First-principles data

1. O as an interstitial at the interface of C49-TiSi2(021) on Si(110), 1.19×10¹⁴ per cm²: HSE06 (remark: another sort of site lies lower; the contact is strongly strained; an idealized interface; the same calculation in r2SCAN failed its lab check) relative energy of an interstitial in bulk silicon (main interface site as zero) 1.53 eV, E_rel of the interface interstitial vs. the main interface site 0.00 eV, interstitial site energy inside C49-TiSi₂, referenced to the main interface site 3.41 eV
2. 4H-SiC(0001̄)–CoSi interface: r²SCAN interface energy E_int 2.08 J/m2
3. amorphous Lu0.6Y0.4O1.29N0.14 on 4H-SiC: r2SCAN with hybrid band edges (remark: a learned potential made the glass) E_v(semiconductor) - E_v(insulator) 1.163 eV
4. AlP(001)–Hf interface: r²SCAN interface energy E_int -0.08 J/m2
5. CdTe(110) (F4̄3m)/HgCdTe₂(100) (P4̄m2) [zincblende (110)], fit 4: r2SCAN+rVV10 work of separation (WoS) 0.18 J/m2, closest approach of atoms across the junction 2.65 Å, interface dipole -0.05 eV
6. In(101) (I4/mmm)/Cr₂AlC(0001) (P6₃/mmc): r2SCAN+rVV10 work of interfacial separation 3.06 J/m2, d_min (film–substrate) 2.58 Å, contact potential difference -0.74 eV
7. V₃Sb(100) (Pm3̄n)/HfZrO₄(001) (P2₁) [ferroelectric hafnia (100)]: r2SCAN+rVV10 with HSE06 band edges (remark: this method failed a lab check: a barrier's change between two metals on one substrate) electron Schottky barrier 1.68 eV, hole Schottky barrier 4.04 eV
8. P42/mnm IrO2(110) on Cmce Ba5Sb4(100): r2SCAN+rVV10 d_min (film–substrate) 2.34 Å, interface dipole 1.60 eV
9. GeS₂(001) (P2₁/c)/La₂O₃(0001) (P3̄m1) heterojunction: r2SCAN+rVV10 with HSE06 band edges E_v(film) - E_v(substrate) -0.29 eV, E_c(film) - E_c(substrate) -2.11 eV
10. H-terminated diamond(111)–Hf₂Cu interface: r2SCAN with HSE06 band edges (remark: this method failed its lab check) electron Schottky barrier 4.71 eV, hole Schottky barrier 0.59 eV
11. Hf₃Te₂(001) (I4/mmm)/CdTe(110) (F4̄3m): r2SCAN+rVV10 d_min (film–substrate) 3.79 Å, interface dipole -0.11 eV
12. ZnS(110) (F4̄3m)/InGaN₂(100) (Pmc2₁) [wurtzite (11-20)]: r2SCAN+rVV10 work of interfacial separation 0.92 J/m2, d_min (film–substrate) 1.96 Å, interface dipole 0.95 eV